Computed values

With r²SCAN, we obtain for an orthorhombic ZnPd₃Sr₃(010) slab (space group Cmcm, no. 63) (outermost layer 2 Sr, subsurface Pd) a perpendicular relaxation of the outermost strontium atoms away from the slab's central plane of -0.25 angstrom. With r²SCAN, we obtain for a monoclinic Pt₂LaBa₃O₉(100) slab (space group C2/c, no. 15) (outermost layer half a plane of O, subsurface half a plane of O and O) a perpendicular relaxation of the outermost oxygen atoms away from the slab's central plane of -0.43 angstrom. With r2SCAN+rVV10, we obtain for a cubic BaCl₂(331) slab (space group Fm3̄m, no. 225) (outermost layer Cl, subsurface Ba) a perpendicular relaxation of the outermost chlorine atoms away from the slab's central plane of 0.03 angstrom. Calculations on a monoclinic VF₄(100) slab (space group P2₁/c, no. 14) (outermost layer F, subsurface F and V) with r2SCAN+U+rVV10 yield a perpendicular relaxation of the outermost fluorine atoms away from the slab's central plane of 0.01 angstrom. Calculations on the (061) surface of Mn3Al2B2 (space group Cmmm) (ending in B over Mn) with r²SCAN yield a perpendicular relaxation of the outermost boron atoms away from the slab's central plane of -0.18 angstrom. Calculations on a NaCl-type ScSe(110) slab (outermost layer half a plane of ScSe, subsurface ScSe) with r²SCAN yield a perpendicular relaxation of the outermost scandium atoms away from the slab's central plane of -0.42 angstrom and a perpendicular relaxation of the outermost selenium atoms away from the slab's central plane of 0.14 angstrom. Calculations on a rhombohedral GaFe(112̄0) slab (space group R3̄m, no. 166) (outermost layer 2 Ga, subsurface Fe₂Ga₂) with r²SCAN yield a perpendicular relaxation of the outermost gallium atoms away from the slab's central plane of 0.10 angstrom. Calculations on a cubic Pt₆Ca₂B(110) slab (space group Fm3̄m, no. 225) (outermost layer 2 Pt, subsurface Ca₂Pt₂B) with r²SCAN yield a perpendicular relaxation of the outermost platinum atoms away from the slab's central plane of -0.20 angstrom.